Computed values

Compound & Symmetry & Method & Computed band gap [eV] \\
\hline
Mg3LiAg2 & No. 123 & MN12-SX & 0.00 \\
CsNbI5Cl & No. 1 & mTASK & 1.25 \\